Simulation summary

We ran r2SCAN meta-GGA on the Zr impurity in Ir at T = 750 K and found that its ΔG_seg (bulk → GB) is -0.731 eV, its segregation energy at the most favorable site is -1.058 eV and its excess volume per solute atom is 5.318 Å³.
When a bilayer with WSe2 on top of CdI2 is calculated with HSE06 with r2SCAN's spin-orbit shift, the calculated E_g(CdI2) is 3.116 eV and the calculated E_g(WSe2) is 1.720 eV.
When tetragonal KAgO(101) grown on hexagonal AlN(11-20) is calculated with r2SCAN+rVV10 with HSE06 band edges, the valence-band offset (KAgO minus AlN) is 1.02 eV and the conduction-band offset (KAgO minus AlN) is -1.67 eV.
When a bilayer with GaSe on top of BiOI is calculated with r2SCAN+rVV10, the interlayer binding energy is 11.54 meV/Å^2, the interlayer distance is 3.627 Å and the interfacial dipole is 0.041 eV.
We ran r2SCAN with hybrid band edges on a-ZrO1.45N0.36/4H-SiC (remark: a learned potential made the glass) and found that its valence-band offset (4H-SiC minus ZrO1.45N0.36) is 1.128 eV.
When Bi(0001) on Mg2SiO4(100) is calculated with r2SCAN+rVV10, the interfacial distance is 2.55 Å.
When Cd2SeTe(001) covered by Al is calculated with r2SCAN with HSE06 band edges (remark: this method failed a lab check: a barrier's change between two contacts on one III–V crystal; this method failed a lab check: a barrier's change between two nitrides or other such compounds on Si or Ge), the electron Schottky barrier is -0.09 eV and the hole Schottky barrier is 1.19 eV.
When Lu3Si5 on Si(111), with segregated O is calculated with r2SCAN with HSE06 band edges (remark: this method failed its lab check), the electron Schottky barrier is 0.12 eV and the hole Schottky barrier is 1.00 eV.